uncovered (110) face of tungsten, surface W atom (bonded to 10 W, and to Si and I of the adsorbate; 0.1 Å above the adsorbate-free surface's top heavy atom; one of 2 alike) beside intact adsorbed SiH2I2, adsorbed at an areal density of 0.88/nm² by r2SCAN+rVV10 (remark: at best metastable, as a reacted form is lower) → shortest bond length W-W 2.72 Å, longest bond length W-W 3.21 Å, bond length W-Si (to the adsorbate) 2.88 Å, bond length W-I (to the adsorbate) 2.98 Å